DFT results

HSE06 on r2SCAN geometries gives an O atom (bonded to 2 In and 1 Ga at 1.85 to 2.14 Å) (the higher in coupling of 2 such) in amorphous InGaZnO4 (defect-free, quenched sample 4) (remark: such values missed their lab check; a learned potential made the glass) a NQCC C_Q for ¹⁷O of 5.67 MHz.